{"compound": "orthorhombic TiSi", "space_group": "Cmmm", "method": "PBE", "unit-cell parameter a [Å]": 3.648, "b [Å]": 4.194, "lattice parameter c [Å]": 3.819}
{"compound": "beta1-NiZn", "system": "Fe dopant on a Ni site, 12.5% Fe", "method": "PBEsol", "unit-cell parameter a [Å]": 2.671, "lattice parameter c [Å]": 3.245, "average distance from the dopant site to its 12 nearest neighbors [Å]": 2.554, "per-atom volume change ΔV/V0 [%]": 0.712}